Crystal; Case; Functional; Remark; Result
two-atom system of uncharged I and W in free space; for the lowest-energy unrestricted determinant found; scalar-relativistic r²SCAN; -; "number of spin-up minus spin-down electrons with the atoms 0.4 Å apart 1; number of spin-up minus spin-down electrons with the atoms 0.6 Å apart 1; number of spin-up minus spin-down electrons with the atoms 0.7 Å apart 1; number of spin-up minus spin-down electrons with the atoms 0.8 Å apart 1; number of spin-up minus spin-down electrons with the atoms 0.9 Å apart 1; number of spin-up minus spin-down electrons with the atoms 1 Å apart 1"
pair of neutral Fe atoms in vacuum; for the lowest-energy unrestricted determinant found; scalar-relativistic r²SCAN; spin-contaminated, so the true ground state's may differ; number of spin-up minus spin-down electrons with the atoms 1.2 Å apart 0.00